{"formula": "wurtzite-stannite copper zinc tin sulphide", "case": "Hg substituting for Zn, 1 out of 4", "xc": "DFT (PBEsol)", "substitution energy [eV]": 1.28}
{"formula": "CdHg3SeTe3", "sg": "R3m", "case": "As substituting for Se, 1 in 4", "xc": "HSE06 hybrid DFT", "remark": "doubtful: it includes the strain energy of another functional's geometry", "substitution energy [eV]": 1.44}
{"formula": "C54 TiSi2", "sg": "Fddd", "case": "Lu substituting for Ti, 1 in 12", "xc": "r²SCAN+SOC", "substitution energy [eV]": 1.47}
{"formula": "BaMgAu", "sg": "P-6m2", "case": "La substituting for Ba, 1 in 8", "xc": "HSE06 hybrid DFT", "remark": "doubtful: it includes the strain energy of another functional's geometry", "substitution energy [eV]": 0.05}